{"formula": "Zr solute at the bcc Mo Σ5 (001) twist grain boundary", "case": "Γ = 1/0.99 atoms/nm²", "xc": "DFT (PBEsol)", "remark": "only its sign in r2SCAN was checked against measurements", "Rice-Wang change in the work of separation per solute atom (negative if embrittling) (solute left where the cleavage finds it) [eV]": -0.57}